Calculated properties

Crystal & Symmetry & System & Functional & Remark & Result \\
\hline
Si & - & silicon self-interstitial, charge -1, spin 1/2, about C2v symmetry, nucleus: Si with 4 Si at 2.35 to 2.36 Å, 5.99 Å from the atom with the most spin, mean of 4 alike & PBEsol on HSE06 geometries & probably depends on the cell's size; sensitive to the k-mesh & Voronoi spin population of the atom 0.002 electrons \\
4H-SiC & P63mc & F on C's site next to a vacancy of Si, 4H polytype, charge 0, spin 1/2, on the hexagonal site of C and the quasi-cubic site of Si, about C1 symmetry, nucleus: Si with 4 C at 1.83 to 1.90 Å, 1.83 Å from the atom with the most spin, the 3rd highest in isotropic coupling's size of 3 such & DFT-HSE06 & - & Voronoi spin population of the atom 0.014 electrons; s-projected spin magnetization within the atom's PAW sphere -0.003 electrons; integrated p spin density inside the atomic PAW sphere -0.006 electrons; d-projected spin magnetization within the atom's PAW sphere 0.011 electrons \\
monoclinic HfO$_{2}$ & P2$_{1}$/c & magnesium–nitrogen defect pair (Mg$_{Hf}$–N$_{O}$), charge +2, spin 1/2, on the O site with 3 Hf at a mean 2.08 Å, about C1 symmetry, nucleus: Hf with 7 O at 2.07 to 2.26 Å, 3.31 Å from the atom with the most spin & DFT-HSE06 & - & Voronoi spin population of the atom 0.009 electrons; s-projected spin magnetization within the atom's PAW sphere 0.001 electrons; integrated p spin density inside the atomic PAW sphere 0.001 electrons; d-projected spin magnetization within the atom's PAW sphere 0.006 electrons \\